Simulation summary

We ran GGA-PBEsol on CaLaAgSe3 (P21/m) (remark: without LO-TO splitting) and found that its ω_max(Γ) is 215 1/cm.
When orthorhombic MgPSe (Pmn2₁, no. 31) is calculated with GGA-PBEsol, the softest optical mode frequency at q = 0 (negative if unstable) is 50.15 1/cm.